Computed values

At the r2SCAN level, Al segregant at the Σ3 (111)[1-10] STGB in bcc W (substituting on the most open W site, one solute atom per 0.70 nm²) (remark: this method missed its lab check) shows a segregation energy from a substitutional site in bulk W (negative if bound) of -0.41 eV.